Po3Bi2, sheet, two layers, turned 180°, Po over Po
functional: rev-vdW-DF2
binding energy of the two layers: 0.211 J/m²

NbS₄W (R-3m), 1/1 SL
functional: r2SCAN+D3(BJ)
volume: 18.9 Å³ per atom

Ge₂WZr₂ (P4/mbm)
functional: TPSS
remark: doubtful: it includes the strain energy of another functional's geometry
formation energy: -0.66 eV per atom

ordered Pd₃Se₀.₅S₀.₅ (Amm2), 1/1 SL
functional: HISS
calculated band gap: 0.00 eV

Co₃Ge₄RuY₂ (P-4m2)
functional: DFT-PBEsol
lattice constant a: 4.000 Å
lattice constant c: 9.905 Å
density: 7.818 g/cm³
mean distance to the nearest neighbour: 2.488 Å
mean distance from Ge to its 5 nearest neighbours: 2.377 Å

Ge₂Ta₃Ti₃ (R32), 1/1 SL
functional: DFT-PBEsol
density of states within about 0.4 eV of the Fermi level: 1.218 states/eV per atom

Rh₂Ti (C2/m)
functional: vdW-DF2
remark: doubtful: it includes the strain energy of another functional's geometry
formation energy: -0.59 eV per atom

SiP (silicon phosphide), 2D form, parallel bilayer, P-on-P stacking
functional: r2SCAN+D3(BJ)
calculated smallest direct gap: 2.262 eV

HfZrNi2Au2Si4 (P-4m2), 1 + 1 superlattice
functional: PET-OMat-S (machine-learned potential)
shear modulus (Hill average): 48.13 GPa
Young's modulus (Hill average): 130.8 GPa
Poisson's ratio (Hill average): 0.359
longitudinal speed of sound in a polycrystal: 4.764 km/s
transverse speed of sound in a polycrystal: 2.234 km/s
elastic Debye temperature: 301.0 K

MoP₂ (molybdenum diphosphide) (Cmc2₁)
functional: r2SCAN+D3(BJ)
volume: 14.5 Å³ per atom

Mn2Cu5Ni5 (Pmc21), 2 + 2 superlattice
functional: hybrid DFT (HSE06)
density of states within about 0.4 eV of the Fermi level: 0.258 states/eV per atom
spin polarisation near the Fermi level: -6.99 %
largest spin moment on one atom: 4.079 μB

Ca2VO3 (P-3m1)
functional: DFT-PBEsol
remark: not the ground state
largest spin moment on one atom: 2.181 μB

B2AsP (P-4m2), 3 + 3 superlattice
functional: mBJ
electron effective mass: 0.36 electron masses

Cd₂HgMgSe₄ (P222₁), 2/2 SL
functional: PET-OMat-S+D3(BJ) (machine-learned potential)
shear modulus (Hill average): 14.21 GPa
Young's modulus (Hill average): 38.87 GPa
Poisson's ratio (Hill average): 0.368
longitudinal speed of sound in a polycrystal: 3.468 km/s
transverse speed of sound in a polycrystal: 1.587 km/s
elastic Debye temperature: 175.0 K

IrRhSi2 (Pmn21), 2 + 2 superlattice
functional: PET-OMat-S (machine-learned potential)
volume: 14.2 Å³ per atom

YCu3As2 (P-3m1)
functional: PET-MAD-S 1.6 (machine-learned potential)
elastic constant C11: 182.6 GPa
elastic constant C12: 85.92 GPa
elastic constant C13: 52.80 GPa
elastic constant C33: 149.5 GPa
elastic constant C44: 15.73 GPa
highest zone-centre vibration of the computed cell: 201.3 cm⁻¹

Mn₃Ni (P-6m2)
functional: BEEF-vdW
density of states within about 0.4 eV of the Fermi level: 1.442 states/eV per atom

AgAuO₄P₂ (Pm), 1/1 SL
functional: MS2
calculated band gap: 0.34 eV

Hf4Mo (C2/m)
functional: MACE-MPA-0 (machine-learned potential)
formation energy: 0.04 eV per atom

FeMgPdPt (Pmmm), 1/1 SL
functional: DFT-PBEsol
density of states within about 0.4 eV of the Fermi level: 0.679 states/eV per atom
spin polarisation near the Fermi level: -63.20 %
largest spin moment on one atom: 3.051 μB
orbital moment of the most magnetic element: 0.056 μB

ordered Zr₀.₅Ti₀.₅Al₃ (P4/nmm), 2/2 SL
functional: EAM (force field)
volume: 17.7 Å³ per atom

MgZnPN3 (Cm), 1 + 1 superlattice
functional: DFT (r2SCAN)
hole mass (harmonic mean over directions): 1.029 m_e

ordered ScTe₀.₅Se₀.₅ (R3m)
functional: RPA@r2SCAN
formation energy: -1.52 eV per atom

IrSn4 (Ccce)
functional: hybrid DFT (HSE06)
density of states within about 0.4 eV of the Fermi level: 0.303 states/eV per atom

LiYbAg2P2 (P-3m1)
functional: DFT (LDA)
density of states within about 0.4 eV of the Fermi level: 0.073 states/eV per atom

AgMgSc₂ (Cmcm)
functional: DFT-PBEsol
density of states within about 0.4 eV of the Fermi level: 0.971 states/eV per atom

CeN₄Sr₂Zr (P2/c), 2/2 SL
functional: DFT (r2SCAN)
volume: 15.9 Å³ per atom

rhombohedral potassium niobate
functional: DFT (r2SCAN)
remark: doubtful: two programs disagree under PBEsol
reflectance at 589 nm: 16.60 %
refractive index at 193 nm: 0.823
extinction coefficient at 193 nm: 0.949
lab value: KNbO3 (Amm2): refractive index = 2.2912 (single crystal, at 600 nm)

CoMn₃ (Pmmn)
functional: DFT (LDA)
calculated band gap: 0.00 eV

Au₂FeNi (P4mm)
functional: v2-sregTM
density of states within about 0.4 eV of the Fermi level: 0.752 states/eV per atom
spin polarisation near the Fermi level: -59.81 %
largest spin moment on one atom: 2.915 μB

TaAs (tantalum arsenide) (Pnma)
functional: rSCAN
remark: doubtful: it includes the strain energy of another functional's geometry
formation energy: -0.59 eV per atom

B₃Cr₂ (Cmcm)
functional: r2SCAN-L
remark: doubtful: it includes the strain energy of another functional's geometry
formation energy: -0.34 eV per atom